First-principles data

Formula & Space group & Case & Theory & Electron affinity [eV] \\
\hline
(0 1 0)-oriented monoclinic AlGa₃S₆ surface & Cm & thickness t = 3.7 Å & PBE+D3 & 4.1 \\